Simulation summary

Within PBEsol on r2SCAN geometries, Sc impurity in Ir (iridium) (space group Fm-3m) (remark: the same calculation in r2SCAN missed its lab check on differences between solutes) is found to have an equilibrium vacancy-mechanism diffusion activation energy Q, measured from its lowest-energy site of 4.55 eV.
Within RPBE on r2SCAN geometries, Sc impurity in Re (rhenium) (space group P63/mmc) (remark: the same calculation in r2SCAN missed its lab check on differences between solutes) is found to have an equilibrium vacancy-mechanism diffusion activation energy Q, measured from its lowest-energy site of 4.19 eV.
Within r2SCAN meta-GGA, dissolved Ti in Al (space group Fm-3m) (remark: this method missed its lab check on differences between solutes) is found to have an equilibrium vacancy-mechanism diffusion activation energy Q, measured from its lowest-energy site of 2.35 eV.
Within r2SCAN meta-GGA, Ir impurity in Ru (ruthenium metal) (space group P63/mmc) (remark: this method missed its lab check on differences between solutes) is found to have an equilibrium vacancy-mechanism diffusion activation energy Q, measured from its lowest-energy site of 5.27 eV.
Re impurity in Hf (hafnium) (space group P63/mmc) was studied in RPBE on r2SCAN geometries (remark: the same calculation in r2SCAN missed its lab check on differences between solutes), where its equilibrium vacancy-mechanism diffusion activation energy Q, measured from its lowest-energy site equals 3.00 eV.
Ca impurity in Cu (copper) (space group Fm-3m) was studied in r2SCAN meta-GGA (remark: this method missed its lab check on differences between solutes), where its equilibrium vacancy-mechanism diffusion activation energy Q, measured from its lowest-energy site equals 1.34 eV.
Within PBEsol on r2SCAN geometries, Rh impurity in Os (osmium) (space group P63/mmc) (remark: the same calculation in r2SCAN missed its lab check on differences between solutes) is found to have an equilibrium vacancy-mechanism diffusion activation energy Q, measured from its lowest-energy site of 6.55 eV.